DFT results

formula	system	theory	remark	minimum Sb–O bond length [angstrom]	longest Sb–O bond length [angstrom]	Sb(adsorbate)-O(surface) bond distance [angstrom]	perpendicular height above the outermost heavy atom of the adsorbate-free substrate [angstrom]
(101) face of alpha-cristobalite SiO<sub>2</sub> carrying 4.9 hydroxyls per square nanometre as single silanols	Sb atom (in C4H9O2Sb; bonded to 2 O, and to O of the surface) of the adsorbed product of the step O-Sb(OEt)2* + H → O-Sb(OEt)(OCHMe)* + H2 (earlier: Sb(OEt)3 binds at O-H and loses OEt as EtOH), θ = 0.61 nm⁻²	r2SCAN+rVV10	the product may have lower forms	1.97	1.98	1.95	1.4